First-principles data

O$_2$ on O-covered Re(0001) (θ$_O$ = 3/4 ML) at a strain of -4% | BEEF-vdW (VASP) | O2 dissociation barrier 0.42 eV | O2 dissociative adsorption energy -5.48 eV | work function before O2 arrives 6.63 eV
O$_2$ on a Rh monolayer on Ir(111) with 3/8 ML of preadsorbed O away from the pair | the mean of r2SCAN and BEEF-vdW | O2 dissociation barrier 0.00 eV | O2 dissociative adsorption energy -2.36 eV | work function before O2 arrives 6.11 eV
O$_2$ on a Cu monolayer on Zn(0001) with 3/8 ML of preadsorbed O away from the pair | PET-MAD (a learned potential) | O2 dissociation barrier 0.00 eV | O2 dissociative adsorption energy -4.54 eV
O2 on Cu(111), with oxygen at 3/8 ML, away from the pair | PET-MAD (a learned potential) | O2 dissociation barrier 0.00 eV | O2 dissociative adsorption energy -1.28 eV
O2 on Rh(111), bare | r2SCAN (VASP) | O2 dissociation barrier 0.00 eV | O2 dissociative adsorption energy -3.81 eV | work function before O2 arrives 5.05 eV
O$_2$ on O-covered Ir(111) (θ$_O$ = 3/4 ML) at a strain of -1.8% | BEEF-vdW (VASP) | O2 dissociation barrier 1.3 eV | O2 dissociative adsorption energy 0.569 eV | work function before O2 arrives 6.75 eV
O$_2$ on pristine Au(111) | r2SCAN (our DFT code) | O2 dissociation barrier 1.4 eV | O2 dissociative adsorption energy -0.384 eV | work function before O2 arrives 5.31 eV
O2 on a monolayer of Zn on Ru(0001) at -4.5% strain, with oxygen at 1/4 ML | PET-MAD (a learned potential) | O2 dissociation barrier 0.00 eV | O2 dissociative adsorption energy -6.41 eV
O$_2$ on Ti(0001) with 3/8 ML of preadsorbed O away from the pair | r2SCAN (our DFT code) | O2 dissociation barrier 0.00 eV | O2 dissociative adsorption energy -11.8 eV | work function before O2 arrives 4.34 eV
O$_2$ on a clean Zn monolayer on Os(0001) under -4.9% strain | PET-MAD (a learned potential) | O2 dissociation barrier 0.00 eV | O2 dissociative adsorption energy -5.67 eV
O$_2$ on monolayer osmium supported on tungsten (110) at a strain of -3% and an oxygen coverage of 3/4 monolayer | PET-MAD (a learned potential) | O2 dissociation barrier 0.00 eV | O2 dissociative adsorption energy -5.01 eV
O$_2$ on monolayer rhenium supported on tungsten (110) at a strain of -4.8% and an oxygen coverage of 3/4 monolayer | PET-MAD (a learned potential) | O2 dissociation barrier 0.00 eV | O2 dissociative adsorption energy -6.18 eV